First-principles data

| Crystal | Symmetry | System | Method | Remark | Result |
|---|---|---|---|---|---|
| BaBiAs | P2_1/m, #11 | - | DFT (r2SCAN) | doubtful: the k-mesh, or the interpolation on it, may be too coarse | average distance from each atom to its closest neighbor 3.027 Å; length of lattice vector a 4.727 Å; unit-cell parameter b 4.403 Å; c lattice constant 10.08 Å |
| SiSSe | Ima2, #46 | +2% equibiaxial strain in (010), other strain components zero | HSE06+D3 | - | average distance from each atom to its closest neighbor 2.186 Å; minimum first-shell distance around Se 2.276 Å; distance from Se to its farthest first-shell neighbor 2.276 Å |